When H diffusion along the coincidence interface of Ru(0001) with N-terminated wurtzite AlN(000-1) (matched at 4:3 surface cells, rotated by 30°, AlN strained by 0.5% and 0.5%) is calculated with RPBE (remark: the same calculation in r2SCAN missed its lab check; an idealized interface), the energy penalty for substitutional occupancy by H relative to its most stable state there is 0.51 eV and the excess energy of H on an interstitial site over the most favorable H configuration there is 0.00 eV.

We ran r2SCAN on interphase-boundary diffusion of H along the coincidence-matched Mo(110)/Ti(0001) interface (matched at 15:14 surface cells, rotated by 0.4°, Ti strained by 1.4% and -0.6%) (remark: this method missed its lab check; an idealized interface; a lower structure of the clean boundary exists) and found that its energy penalty for substitutional occupancy by H relative to its most stable state there is 2.58 eV.

We ran RPBE on H diffusion along the coincidence interface of Ir(111) with Al-terminated α-Al2O3(0001) (matched at 3:1 surface cells, rotated by 30°, Al2O3 strained by -1.1% and -1.1%) (remark: the same calculation in r2SCAN missed its lab check; an idealized interface; the cell's two interfaces act on each other across the thin layer) and found that its energy penalty for substitutional occupancy by H relative to its most stable state there is 0.80 eV and its excess energy of H on an interstitial site over the most favorable H configuration there is 0.00 eV.

We ran RPBE on H migration along a Σ3 [1-10](112) symmetric tilt boundary of bcc-Nb (remark: the same calculation in r2SCAN missed its lab check) and found that its energy penalty for substitutional occupancy by H relative to its most stable state there is 2.07 eV and its excess energy of H on an interstitial site over the most favorable H configuration there is 0.00 eV.